Calculated properties

We ran DFT-PBEsol on Al₂Ir [P4/mmm, tetragonal] and found that its mean density of states in a window of roughly ±0.4 eV centred on E_F is 0.324 states/eV per atom, its G_Hill is 77.72 GPa, its Hill-averaged Young's modulus is 199.8 GPa, its largest normal-mode wavenumber at the simulation cell's Brillouin-zone center is 395.6 cm-1, its Voigt-Reuss-Hill Poisson ratio ν_VRH is 0.286 and its longitudinal sound speed in the polycrystalline material is 5.664 km s⁻¹.

When CoRuAl2 [P4/mmm] (1 + 1 superlattice) is calculated with DFT-r2SCAN (remark: doubtful), the mean density of states in a window of roughly ±0.4 eV centred on E_F is 0.486 states/eV per atom.

When Al₂NiOs [P4/mmm, tetragonal] is calculated with DFT-PBEsol, the mean density of states in a window of roughly ±0.4 eV centred on E_F is 0.288 states/eV per atom, the G_Hill is 120.8 GPa, the Hill-averaged Young's modulus is 304.8 GPa, the largest normal-mode wavenumber at the simulation cell's Brillouin-zone center is 417.3 cm-1, the Voigt-Reuss-Hill Poisson ratio ν_VRH is 0.262 and the longitudinal sound speed in the polycrystalline material is 6.145 km s⁻¹.

We ran r2SCAN+rVV10 on PdRh₃ [Pm3̄m, cubic] and found that its mean density of states in a window of roughly ±0.4 eV centred on E_F is 1.626 states/eV per atom and its enthalpy of mixing ΔH_mix with respect to pure Fm3̄m palladium and Fm3̄m rhodium is 101.3 meV atom⁻¹.

When LuRu [Pm-3m] is calculated with vdW-DF, the mean density of states in a window of roughly ±0.4 eV centred on E_F is 0.932 states/eV per atom.

We ran rSCAN on rock-salt CHf and found that its mean density of states in a window of roughly ±0.4 eV centred on E_F is 0.127 states/eV per atom.

When KNa [Pm3̄m, cubic] is calculated with DFT-PBEsol, the mean density of states in a window of roughly ±0.4 eV centred on E_F is 0.599 states/eV per atom, the G_Hill is 2.30 GPa, the Hill-averaged Young's modulus is 6.03 GPa, the largest normal-mode wavenumber at the simulation cell's Brillouin-zone center is 105.5 cm-1, the enthalpy of mixing ΔH_mix with respect to pure Im3̄m sodium and Im3̄m potassium is 18.88 meV atom⁻¹ and the longitudinal sound speed in the polycrystalline material is 2.918 km s⁻¹.

We ran DFT-PBE on gamma-CMo [P6̄m2, hexagonal] and found that its mean density of states in a window of roughly ±0.4 eV centred on E_F is 0.225 states/eV per atom, its ħω_p (directional average) is 4.314 eV, its intraband plasma frequency ω_p (E ∥ ab) is 4.470 eV, its Drude ħω_p (c-axis component) is 3.982 eV, its (ρλ)_avg over directions is 15.94 10⁻¹⁶ Ω m² and its ab-plane ρ × λ is 15.02 10⁻¹⁶ Ω m².

When bct Sn [I4/mmm, tetragonal] is calculated with PBE+D3(BJ), the mean density of states in a window of roughly ±0.4 eV centred on E_F is 0.528 states/eV per atom.

We ran DFT-PBEsol on CdInMg₆ [P6̄m2, hexagonal] and found that its mean density of states in a window of roughly ±0.4 eV centred on E_F is 0.382 states/eV per atom, its largest normal-mode wavenumber at the simulation cell's Brillouin-zone center is 258.1 cm-1 and its excess enthalpy over a mechanical mixture of P63/mmc Mg₃Cd and P63/mmc Mg₃In is 4.880 meV atom⁻¹.

We ran DFT-PBEsol on rock-salt InN (remark: doubtful) and found that its mean density of states in a window of roughly ±0.4 eV centred on E_F is 0.029 states/eV per atom.

We ran DFT-PBE on L10 CuPd (remark: doubtful) and found that its mean density of states in a window of roughly ±0.4 eV centred on E_F is 0.656 states/eV per atom.

We ran DFT-PBEsol on HgLa [R3̄m, rhombohedral] and found that its mean density of states in a window of roughly ±0.4 eV centred on E_F is 1.118 states/eV per atom, its G_Hill is 16.25 GPa, its Hill-averaged Young's modulus is 44.63 GPa, its C11 is 87.87 GPa, its C12 is 47.26 GPa and its C13 is 40.09 GPa.

When LaLi₃ [Pm3̄m, cubic] is calculated with DFT-PBE, the mean density of states in a window of roughly ±0.4 eV centred on E_F is 1.389 states/eV per atom and the largest normal-mode wavenumber at the simulation cell's Brillouin-zone center is 262.6 cm-1.

When LaPb₃ [Pm3̄m, cubic] is calculated with DFT-r2SCAN, the mean density of states in a window of roughly ±0.4 eV centred on E_F is 0.581 states/eV per atom.

We ran DFT (LDA) on Os₃RuSi₄ [Im3̄m, cubic] and found that its mean density of states in a window of roughly ±0.4 eV centred on E_F is 0.153 states/eV per atom and its excess enthalpy over a mechanical mixture of Pm3̄m OsSi and Pm3̄m RuSi is 1.846 meV atom⁻¹.